Calculated properties

Crystal, System, Functional, Carbon-13 contact hyperfine coupling [MHz], ¹³C anisotropic hyperfine parameter b (A∥ = a + 2b) [MHz], Voronoi spin population of the atom [electrons]
diamond (carbon), "Mg–Ge complex (Mg(C)–Ge(C)), charge -1, spin 1/2, about Cs symmetry, nucleus: C with 2 C at 1.44 Å, 1 Mg at 1.81 Å and 1 Ge at 2.01 Å, with the most spin", DD-PBE0 on HSE06 geometries, 135, 47.2, 0.398